First-principles data

1. CsTiBr3 in P63/mmc, hexagonal: DFT-PBEsol (remark: doubtful) net magnetization 0.28 μB/atom
2. A15-type V3Ge, fixed V3Si cell: DFT (LDA) net magnetization 0.00 μB/atom
3. CoAl in Pm-3m, on the lattice of RuAl: DFT-PBEsol net magnetization 0.00 μB/atom
4. ZrVGe2 in P4/mmm, tetragonal: DFT-r2SCAN net magnetization 0.31 μB/atom